Computed values

crystal; space group; system; method; work function [eV]
MoPtNi2(100) slab; I4/mmm; d_slab = 7.5 Å; DFT (LDA); 4.9
Li2RuBr6; P-31m; isolated sheet, 2 monolayers; DFT (LDA); 6.5
ordered Zr0.8Ti0.2Zn(110) slab; P4/mmm; d_slab = 6.9 Å; DFT-HSE06; 4.2
Co6Ga5Al(010) slab; Cmmm; d_slab = 12.0 Å; DFT-PBEsol; 5.0